First-principles data

Q: What does AM05 give for Pb2Zn5S5Se2 (R3m) (remark: doubtful: it includes the strain energy of another functional's geometry)?
A: The enthalpy of formation is -0.53 eV atom⁻¹.